compound, symmetry, system, functional, remark, smallest-magnitude principal value of the ²⁹Si hyperfine tensor [MHz], middle principal silicon-29 HFC value by magnitude [MHz], largest-magnitude principal component of A(²⁹Si) [MHz]
diamond cubic Si, Fd-3m, "In on Si's site next to a vacancy of Si, charge -2, spin 1/2, about C2h symmetry, nucleus: Si with 3 Si at 2.34 to 2.39 Å and 1 In at 2.83 Å, with the most spin, mean of 4 alike", HSE06, the isotropic part lacks core polarization, -153, -154, -206
4H-SiC, P6₃mc, "substitutional B on the Si site paired with substitutional O on the C site (B_Si–O_C), 4H polytype, charge 0, spin 1/2, on the hexagonal site of C and the quasi-cubic site of Si, about Cs symmetry, nucleus: Si with 4 C at 1.88 to 1.90 Å, 3.06 Å from the atom with the most spin, mean of 2 alike", HSE06, the isotropic part lacks core polarization, -36.0, -36.4, -42.6